1. WOs(001) slab in Pmma: DFT-r2SCAN WF 4.9 eV
2. CoNiBe₂(102) slab in P4/mmm, no spin: DFT-r2SCAN WF 5.0 eV
3. Au2Al3 in P-3m1, (01-12) surface: r2SCAN+rVV10 WF 4.7 eV
4. ZrTaB₄(101) slab in Immm: DFT-r2SCAN WF 3.5 eV
5. TaW2GeSi5 in C2, (201) surface: DFT-r2SCAN WF 4.4 eV
6. Sc₂GaAl(310) slab in Fm3̄m: r2SCAN+rVV10 WF 3.7 eV
7. CoNi₂Si₆(331̄) slab in C2/c, no spin: DFT-PBEsol WF 4.9 eV
8. YMg₄Zr₄(001) slab in I4/mmm: DFT-r2SCAN WF 3.2 eV
9. Ba₂BiCdO₆(111) slab in Fm3̄m: DFT-r2SCAN WF 4.2 eV
10. Li2Rh3Si5 in Ibam, (130) surface: DFT-r2SCAN WF 4.0 eV
11. Ca2Rh3Sb in R-3m, (10-17) surface: DFT-r2SCAN WF 3.3 eV
12. Sc₂TiPt₆Al₃(103) slab in I4/mmm: DFT-r2SCAN WF 4.7 eV
13. TaRu₃C(111) slab in Pm3̄m: DFT-r2SCAN WF 5.1 eV
14. ScTiAu₄(112) slab in P4/mmm: DFT-r2SCAN WF 3.8 eV
15. K2GeH2 in P-1, (012) surface: DFT-r2SCAN WF 1.9 eV